Crystal & Space group & Case & Method & Vacuum work function [eV] \\
\hline
MnPtSb & - & (110)-oriented film, about 11 Å thick & GGA-PBE & 4.55 \\
NiAs-type VP & P63/mmc & (11-20) surface, 12.4 Å film & GGA-PBE & 4.41 \\